Calculated properties

crystal  symmetry  system  functional  substitutional energy [eV]
Cd1 Cu2 S4 Si1  Pmn2_1, No. 31  Na_Cd defect, 1/4 substitution  SevenNet-0+D3(BJ) (machine-learned potential)  -0.92